* zinc-blende indium monoarsenide, Sr_In center: DD-RSH-CAM (remark: not converged with the cell's size; spin-orbit coupling matters here, and is left out; a charge may not be stable; this method missed its lab check) donor level (+1/0) above Ev 0.05 eV, donor level (+1/0) below Ec 0.49 eV
* amorphous In-Ga oxide (In:Ga = 1:2), Ga atom (bonded to 4 O at 1.85 to 1.86 Å), defect-free, quenched sample 1: HSE06 on r2SCAN geometries (remark: such values missed their lab check; a learned potential made the glass; the sign means little, as η is near 1) ⁷¹Ga quadrupolar coupling constant C_Q -14.2 MHz